Computed values

AlCdAgTe3 (space group Cm); r2SCAN; lowest formation energy of an AB + BA antisite defect pair: 0.13 eV
Cu2GeTe2Se (space group Imm2); r2SCAN; lowest formation energy of an AB + BA antisite defect pair: 0.78 eV